Relaxed structures from a DFT study of the reaction Ti(OiPr)4 → Ti(OiPr)3* + OiPr* (dissociative adsorption) on bare anatase TiO2(101)

They can include metastable forms and reference structures, such as a clean host or a free molecule. Learned potentials proposed many of the starting structures, and made any amorphous part.

A slab (C12H28O100Ti49), relaxed in r2SCAN+rVV10 with the first 36 atoms held:
189
Lattice="11.3252 0 0 0 10.2475 0 0 0 32.5" pbc="T T F"
O 3.773 1.525 6
O 7.548 1.525 6
O 11.323 1.525 6
O 1.885 6.649 6
O 5.661 6.649 6
O 9.436 6.649 6
O 1.886 3.627 6.66
O 5.661 3.627 6.66
O 9.436 3.627 6.66
O 3.773 8.751 6.66
O 7.548 8.751 6.66
O 11.323 8.751 6.66
Ti 3.774 3.12 6.878
Ti 7.549 3.12 6.878
Ti 11.324 3.12 6.878
Ti 1.886 8.243 6.878
Ti 5.661 8.243 6.878
Ti 9.436 8.243 6.878
Ti 3.773 0.345 7.408
Ti 7.548 0.345 7.408
Ti 11.323 0.345 7.408
O 3.773 5.083 7.402
O 7.548 5.083 7.402
O 11.323 5.083 7.402
Ti 1.885 5.469 7.408
Ti 5.66 5.469 7.408
Ti 9.435 5.469 7.408
O 1.886 10.207 7.402
O 5.661 10.207 7.402
O 9.436 10.207 7.402
O 3.773 2.171 8.378
O 7.549 2.171 8.378
O 11.324 2.171 8.378
O 1.886 7.295 8.378
O 5.661 7.295 8.378
O 9.436 7.295 8.378
O 5.66 5.046 9.447
O 9.437 5.046 9.447
O 1.886 5.041 9.453
O 3.772 10.158 9.468
O 7.548 10.162 9.453
O 11.324 10.159 9.467
Ti 3.777 1.652 10.32
Ti 7.549 1.671 10.322
Ti 11.322 1.652 10.32
Ti 1.885 6.791 10.293
Ti 5.66 6.804 10.316
Ti 9.438 6.803 10.317
O 1.887 2.061 10.372
O 5.66 2.066 10.372
O 9.437 2.066 10.373
O 0.002 7.199 10.375
O 3.769 7.199 10.374
O 7.548 7.202 10.367
O 0 3.564 10.931
O 3.773 3.564 10.931
O 7.549 3.566 10.937
Ti 1.887 3.919 11.009
Ti 9.442 3.95 10.982
Ti 5.656 3.951 10.982
O 1.885 8.686 10.967
O 5.659 8.69 10.959
O 9.437 8.69 10.959
Ti 0.002 9.07 11.036
Ti 3.767 9.068 11.036
Ti 7.548 9.078 10.996
O 7.549 0.613 11.843
O 1.884 5.735 11.832
O 5.656 5.744 11.836
O 9.439 5.744 11.836
O 0.01 0.616 11.86
O 3.765 0.615 11.861
O 5.645 3.549 12.943
O 9.456 3.548 12.942
O 1.887 3.529 12.974
O 3.775 8.661 13.004
O 7.547 8.665 12.971
O 11.318 8.664 13.005
Ti 1.882 5.345 13.717
Ti 3.783 0.183 13.821
Ti 7.551 0.207 13.817
Ti 11.319 0.186 13.827
Ti 5.657 5.35 13.792
Ti 9.437 5.351 13.791
O 7.547 5.745 13.833
O 1.889 0.59 13.902
O 5.658 0.586 13.867
O 9.441 0.588 13.864
O 3.769 5.727 13.861
O 11.323 5.73 13.862
O 7.55 2.093 14.387
O 1.883 7.21 14.446
O 0.001 2.084 14.462
O 3.776 2.083 14.459
Ti 5.66 2.491 14.461
Ti 9.439 2.49 14.46
O 5.653 7.205 14.479
O 9.439 7.205 14.484
Ti 7.547 7.615 14.496
Ti 1.889 2.431 14.565
Ti 0.008 7.593 14.583
Ti 3.76 7.584 14.583
O 1.881 4.293 15.305
O 5.68 4.257 15.32
O 9.41 4.256 15.316
O 0.013 9.386 15.386
O 3.766 9.377 15.385
O 7.554 9.386 15.36
O 5.711 2.034 16.405
O 9.394 2.033 16.407
O 7.534 7.155 16.441
O 3.712 7.144 16.513
O 0.053 7.162 16.512
O 1.896 2.103 16.555
Ti 1.886 3.873 17.123
Ti 5.643 3.87 17.338
Ti 9.453 3.875 17.33
O 3.776 4.287 17.3
O 11.313 4.298 17.291
O 7.545 4.266 17.365
Ti 0 9.006 17.402
Ti 3.787 8.997 17.381
Ti 7.556 8.979 17.411
O 5.672 9.369 17.391
O 9.434 9.37 17.397
O 1.893 9.465 17.509
Ti 5.675 1.096 17.909
Ti 9.429 1.103 17.918
Ti 7.542 6.195 17.923
O 3.823 0.627 18.108
O 11.281 0.633 18.134
O 9.419 5.716 18.136
Ti 3.797 6.193 18.118
Ti 11.292 6.202 18.101
O 7.552 0.568 18.192
O 5.669 5.694 18.178
O 1.876 5.622 18.251
Ti 1.888 0.999 18.359
O 5.644 2.707 18.773
O 9.457 2.718 18.772
O 7.553 7.795 18.824
O 3.836 7.869 18.846
O 11.309 7.881 18.854
O 1.849 2.997 18.958
O 1.948 0.497 20.076
Ti 1.83 4.45 20.079
O 3.537 5.33 20.071
O 0.142 5.364 20.064
H 8.881 4.564 20.361
H 2.452 8.795 20.362
H 4.549 10 20.465
H 5.256 6.268 20.613
H 10.042 6.727 20.554
H 5.685 3.852 20.747
C 2.456 9.731 20.932
C 10.494 5.848 21.025
C 4.511 5.627 21.098
C 9.422 4.807 21.273
C 3.885 10.073 21.326
H 9.855 3.881 21.647
C 5.179 4.353 21.572
H 3.938 0.842 21.723
O 1.817 3.769 21.712
H 3.372 7.308 21.766
H 0.511 9.415 21.803
H 4.44 3.664 21.984
H 8.716 5.189 22.015
H 0.691 6.969 22.04
H 4.249 9.382 22.089
C 1.538 9.58 22.131
H 11.264 2.001 22.152
C 3.838 6.424 22.197
C 11.196 6.297 22.289
H 5.909 4.586 22.352
H 2.396 2.058 22.605
H 3.073 5.83 22.697
H 1.854 8.727 22.735
H 1.569 0.216 22.764
C 1.764 2.919 22.845
H 0.267 5.448 22.844
H 4.572 6.745 22.939
H 10.495 6.837 22.929
C 0.337 2.451 23.062
H 11.029 3.288 23.357
H 0.305 1.707 23.86
H 3.359 3.913 23.935
C 2.321 3.614 24.077
H 1.732 4.5 24.323
H 2.276 2.929 24.926

A slab (C12H28O100Ti49), relaxed in r2SCAN+rVV10 with the first 36 atoms held:
189
Lattice="11.3252 0 0 0 10.2475 0 0 0 32.5" pbc="T T F"
O 3.773 1.525 6
O 7.548 1.525 6
O 11.323 1.525 6
O 1.885 6.649 6
O 5.661 6.649 6
O 9.436 6.649 6
O 1.886 3.627 6.66
O 5.661 3.627 6.66
O 9.436 3.627 6.66
O 3.773 8.751 6.66
O 7.548 8.751 6.66
O 11.323 8.751 6.66
Ti 3.774 3.12 6.878
Ti 7.549 3.12 6.878
Ti 11.324 3.12 6.878
Ti 1.886 8.243 6.878
Ti 5.661 8.243 6.878
Ti 9.436 8.243 6.878
Ti 3.773 0.345 7.408
Ti 7.548 0.345 7.408
Ti 11.323 0.345 7.408
O 3.773 5.083 7.402
O 7.548 5.083 7.402
O 11.323 5.083 7.402
Ti 1.885 5.469 7.408
Ti 5.66 5.469 7.408
Ti 9.435 5.469 7.408
O 1.886 10.207 7.402
O 5.661 10.207 7.402
O 9.436 10.207 7.402
O 3.773 2.171 8.378
O 7.549 2.171 8.378
O 11.324 2.171 8.378
O 1.886 7.295 8.378
O 5.661 7.295 8.378
O 9.436 7.295 8.378
O 5.66 5.045 9.447
O 9.437 5.046 9.447
O 1.886 5.04 9.454
O 3.772 10.159 9.468
O 7.548 10.162 9.452
O 11.324 10.159 9.467
Ti 3.777 1.651 10.319
Ti 7.548 1.672 10.322
Ti 11.322 1.653 10.32
Ti 1.885 6.79 10.293
Ti 5.66 6.804 10.317
Ti 9.438 6.804 10.316
O 1.887 2.062 10.373
O 5.66 2.066 10.372
O 9.437 2.067 10.372
O 0.002 7.2 10.374
O 3.769 7.199 10.374
O 7.548 7.202 10.367
O 0 3.564 10.931
O 3.773 3.564 10.933
O 7.548 3.566 10.936
Ti 1.887 3.919 11.011
Ti 5.656 3.951 10.983
Ti 9.441 3.95 10.982
O 1.885 8.686 10.966
O 5.659 8.689 10.959
O 9.438 8.69 10.959
Ti 0.003 9.07 11.035
Ti 3.767 9.066 11.037
Ti 7.548 9.079 10.995
O 7.547 0.614 11.843
O 1.884 5.736 11.833
O 5.656 5.744 11.836
O 9.439 5.745 11.836
O 0.01 0.617 11.859
O 3.764 0.614 11.861
O 9.455 3.55 12.943
O 5.646 3.55 12.944
O 1.885 3.531 12.976
O 3.775 8.659 13.005
O 7.547 8.666 12.97
O 11.321 8.664 13.003
Ti 1.883 5.346 13.718
Ti 3.782 0.182 13.817
Ti 7.549 0.21 13.815
Ti 11.318 0.188 13.824
Ti 5.657 5.351 13.792
Ti 9.438 5.353 13.791
O 7.547 5.745 13.833
O 1.888 0.59 13.904
O 5.657 0.587 13.868
O 9.44 0.591 13.862
O 0 5.731 13.862
O 3.769 5.729 13.86
O 7.548 2.095 14.388
O 0 2.085 14.463
O 3.775 2.084 14.456
Ti 5.658 2.493 14.463
Ti 9.438 2.492 14.461
O 1.885 7.21 14.453
O 5.654 7.206 14.477
O 9.439 7.206 14.483
Ti 7.547 7.616 14.494
Ti 1.889 2.431 14.568
Ti 0.009 7.594 14.581
Ti 3.762 7.583 14.589
O 1.888 4.295 15.308
O 5.675 4.26 15.322
O 9.411 4.258 15.316
O 0.005 9.387 15.382
O 3.766 9.374 15.384
O 7.553 9.388 15.358
O 5.705 2.038 16.405
O 9.393 2.038 16.407
O 7.531 7.157 16.437
O 3.725 7.136 16.524
O 0.055 7.164 16.51
O 1.899 2.106 16.553
Ti 1.892 3.876 17.126
Ti 5.641 3.873 17.343
Ti 9.456 3.88 17.33
O 3.777 4.294 17.32
O 11.317 4.304 17.292
O 7.544 4.271 17.366
Ti -0.001 9.012 17.397
Ti 3.777 9.01 17.376
Ti 7.554 8.984 17.407
O 5.669 9.371 17.393
O 9.432 9.377 17.393
O 1.887 9.477 17.483
Ti 5.672 1.097 17.909
Ti 9.425 1.107 17.918
Ti 7.544 6.198 17.919
O 3.82 0.631 18.114
O 11.277 0.639 18.131
O 9.419 5.722 18.133
Ti 3.804 6.208 18.141
Ti 11.292 6.209 18.1
O 7.55 0.571 18.191
O 5.669 5.701 18.192
O 1.88 5.621 18.271
Ti 1.88 1.006 18.362
O 5.646 2.707 18.772
O 9.455 2.724 18.772
O 7.558 7.799 18.82
O 3.798 7.891 18.844
O 11.312 7.887 18.85
O 1.846 2.991 18.955
O 1.934 0.467 20.061
Ti 1.803 4.455 20.073
O 0.118 5.366 20.056
O 3.492 5.363 20.15
H 8.906 4.515 20.418
H 5.885 6.715 20.528
H 10.009 6.722 20.539
H 2.485 8.799 20.457
H 4.539 10.065 20.596
H 5.89 4.141 20.673
C 10.486 5.863 21.022
C 2.433 9.76 20.981
H 4.516 7.597 21.185
C 9.438 4.811 21.321
C 4.315 5.456 21.343
C 5.144 6.722 21.327
C 3.83 10.173 21.418
H 4.556 3.308 21.458
C 5.167 4.212 21.486
H 3.831 0.968 21.741
O 1.801 3.776 21.71
H 9.895 3.914 21.738
H 0.464 9.41 21.777
H 8.72 5.208 22.043
H 0.702 7.023 21.959
C 1.466 9.637 22.144
H 3.611 5.517 22.179
H 4.174 9.552 22.248
C 11.215 6.358 22.254
H 5.669 6.812 22.282
H 5.708 4.242 22.435
H 11.247 2.12 22.452
H 1.427 0.311 22.722
H 2.412 2.13 22.701
H 0.304 5.528 22.825
H 1.787 8.832 22.809
C 1.824 3.03 22.911
H 10.532 6.918 22.894
C 0.412 2.617 23.29
H 11.146 3.486 23.583
H 3.545 4.022 23.778
C 2.505 3.812 24.023
H 0.442 1.926 24.134
H 1.987 4.756 24.204
H 2.483 3.228 24.945

A slab (C12H28O100Ti49), relaxed in r2SCAN+rVV10 with the first 36 atoms held:
189
Lattice="11.3252 0 0 0 10.2475 0 0 0 32.5" pbc="T T F"
O 3.773 1.525 6
O 7.548 1.525 6
O 11.323 1.525 6
O 1.886 6.649 6
O 5.661 6.649 6
O 9.436 6.649 6
O 1.886 3.627 6.66
O 5.661 3.627 6.66
O 9.436 3.627 6.66
O 3.773 8.751 6.66
O 7.548 8.751 6.66
O 11.323 8.751 6.66
Ti 3.774 3.12 6.878
Ti 7.549 3.12 6.878
Ti 11.324 3.12 6.878
Ti 1.886 8.243 6.878
Ti 5.661 8.243 6.878
Ti 9.436 8.243 6.878
Ti 3.773 0.345 7.408
Ti 7.548 0.345 7.408
Ti 11.323 0.345 7.408
O 3.773 5.083 7.402
O 7.548 5.083 7.402
O 11.324 5.083 7.402
Ti 1.885 5.469 7.408
Ti 5.66 5.469 7.408
Ti 9.435 5.469 7.408
O 1.886 10.207 7.402
O 5.661 10.207 7.402
O 9.436 10.207 7.402
O 3.774 2.171 8.378
O 7.549 2.171 8.378
O 11.324 2.171 8.378
O 1.886 7.295 8.378
O 5.661 7.295 8.378
O 9.436 7.295 8.378
O 5.66 5.047 9.446
O 9.438 5.047 9.446
O 1.887 5.041 9.452
O 3.772 10.159 9.467
O 7.548 10.163 9.452
O 11.324 10.159 9.467
Ti 3.778 1.653 10.32
Ti 7.549 1.673 10.322
Ti 11.322 1.654 10.32
Ti 1.885 6.793 10.294
Ti 5.66 6.805 10.317
Ti 9.438 6.805 10.317
O 1.887 2.062 10.371
O 5.66 2.067 10.372
O 9.438 2.067 10.372
O 0.002 7.2 10.374
O 3.769 7.2 10.374
O 7.548 7.203 10.367
O 0 3.565 10.93
O 3.774 3.565 10.931
O 7.549 3.567 10.936
Ti 1.887 3.921 11.007
Ti 5.657 3.952 10.982
Ti 9.442 3.951 10.982
O 1.885 8.687 10.967
O 5.659 8.69 10.959
O 9.438 8.691 10.959
Ti 0.002 9.072 11.036
Ti 3.767 9.069 11.035
Ti 7.548 9.079 10.995
O 7.549 0.614 11.842
O 1.884 5.736 11.831
O 5.656 5.745 11.835
O 9.439 5.745 11.835
O 0.011 0.617 11.859
O 3.765 0.616 11.86
O 9.456 3.55 12.941
O 5.645 3.551 12.942
O 1.887 3.529 12.973
O 3.775 8.662 13.003
O 7.547 8.666 12.97
O 11.318 8.664 13.004
Ti 1.882 5.347 13.717
Ti 3.783 0.184 13.821
Ti 7.551 0.208 13.816
Ti 11.32 0.187 13.827
Ti 5.658 5.351 13.792
Ti 9.438 5.352 13.791
O 7.547 5.746 13.832
O 1.889 0.591 13.901
O 5.658 0.587 13.866
O 9.442 0.589 13.863
O 3.769 5.728 13.861
O 11.324 5.731 13.862
O 7.55 2.094 14.385
O 1.883 7.21 14.446
O 0.001 2.085 14.462
O 3.776 2.084 14.459
Ti 5.66 2.492 14.461
Ti 9.439 2.491 14.461
O 5.654 7.206 14.478
O 9.439 7.206 14.483
Ti 7.547 7.617 14.496
Ti 1.889 2.433 14.563
Ti 0.007 7.595 14.583
Ti 3.76 7.585 14.583
O 1.881 4.293 15.304
O 5.68 4.258 15.319
O 9.41 4.257 15.315
O 0.013 9.387 15.385
O 3.766 9.378 15.384
O 7.554 9.387 15.358
O 5.713 2.035 16.403
O 9.394 2.034 16.406
O 7.534 7.156 16.44
O 3.712 7.145 16.513
O 0.054 7.163 16.511
O 1.896 2.104 16.555
Ti 1.887 3.874 17.123
Ti 5.644 3.871 17.338
Ti 9.454 3.876 17.329
O 3.776 4.288 17.299
O 11.313 4.299 17.29
O 7.545 4.266 17.364
Ti -0.001 9.006 17.403
Ti 3.788 8.998 17.38
Ti 7.557 8.979 17.41
O 5.673 9.369 17.39
O 9.434 9.37 17.396
O 1.893 9.465 17.509
Ti 5.676 1.096 17.908
Ti 9.429 1.103 17.917
Ti 7.542 6.195 17.922
O 3.824 0.628 18.107
O 11.28 0.634 18.133
O 9.419 5.716 18.136
Ti 3.798 6.194 18.118
Ti 11.292 6.202 18.101
O 7.553 0.568 18.191
O 5.67 5.695 18.176
O 1.876 5.624 18.25
Ti 1.888 0.999 18.357
O 5.645 2.707 18.771
O 9.457 2.719 18.771
O 7.553 7.795 18.823
O 3.837 7.87 18.846
O 11.309 7.882 18.853
O 1.849 2.999 18.959
O 1.95 0.498 20.074
Ti 1.831 4.452 20.079
O 3.54 5.331 20.069
O 0.142 5.366 20.062
H 8.885 4.555 20.365
H 2.457 8.799 20.366
H 10.037 6.724 20.55
H 4.553 10.002 20.463
H 5.263 6.26 20.61
H 5.678 3.843 20.752
C 2.46 9.736 20.933
C 10.493 5.848 21.023
C 4.514 5.626 21.096
C 9.426 4.803 21.275
C 3.89 10.082 21.323
C 5.175 4.35 21.575
H 3.942 0.854 21.711
O 1.818 3.773 21.714
H 9.864 3.88 21.652
H 3.387 7.318 21.756
H 0.517 9.423 21.809
H 4.433 3.666 21.991
H 8.718 5.184 22.017
H 0.684 6.983 22.032
H 4.254 9.397 22.092
C 1.545 9.588 22.134
H 11.272 2.002 22.163
C 3.844 6.43 22.191
C 11.195 6.305 22.284
H 5.907 4.581 22.353
H 2.404 2.069 22.615
H 3.073 5.844 22.691
H 1.862 8.734 22.738
H 1.579 0.224 22.767
H 0.274 5.459 22.839
C 1.769 2.93 22.852
H 4.58 6.747 22.935
H 10.492 6.84 22.926
C 0.344 2.456 23.072
H 11.033 3.292 23.364
H 0.316 1.715 23.872
H 3.36 3.935 23.938
C 2.324 3.633 24.08
H 1.731 4.517 24.323
H 2.281 2.951 24.932
